{"compound": "trigonal Sn2GeBr6", "space_group": "P-31m", "method": "vdW-DF3-opt1", "hole conductivity effective mass (directional harmonic mean) [m0]": 0.661}
{"compound": "LaCu2InO4", "space_group": "P-3m1", "method": "BLYP+D3", "hole conductivity effective mass (directional harmonic mean) [m0]": 1.899}
{"compound": "BiSbOS2", "space_group": "Cm", "method": "PBEsol", "hole conductivity effective mass (directional harmonic mean) [m0]": 0.694, "enthalpy of mixing ΔH_mix from the C2/m end members Bi2OS2 and Sb2OS2 [meV/atom]": -2.971}
{"compound": "rhombohedral Na2TeI6", "space_group": "R-3", "method": "PBEsol+D3", "hole conductivity effective mass (directional harmonic mean) [m0]": 0.855, "Hill-averaged shear modulus GH [GPa]": 8.33, "E_Hill [GPa]": 21.47, "elastic constant C11 [GPa]": 27.67, "elastic constant C12 [GPa]": 8.73, "elastic constant C13 [GPa]": 13.48}
{"compound": "tetragonal MgZn4Se5", "space_group": "I-4", "method": "PBEsol", "hole conductivity effective mass (directional harmonic mean) [m0]": 0.268, "Hill-averaged shear modulus GH [GPa]": 24.77, "E_Hill [GPa]": 65.46, "elastic constant C11 [GPa]": 87.98, "elastic constant C12 [GPa]": 43.97}
{"compound": "rhombohedral ZrSHCl", "space_group": "R3m", "system": "freestanding sheet, 2 layers", "method": "rev-vdW-DF2", "hole conductivity effective mass (directional harmonic mean) [m0]": 0.626}
{"compound": "monoclinic BiSbSSe2", "space_group": "Pm", "method": "BEEF-vdW", "remark": "doubtful", "hole conductivity effective mass (directional harmonic mean) [m0]": 0.721}
{"compound": "monoclinic SnZrBr6", "space_group": "C2/m", "system": "freestanding sheet, 2 layers", "method": "GLLB-SC", "remark": "doubtful", "hole conductivity effective mass (directional harmonic mean) [m0]": 0.335}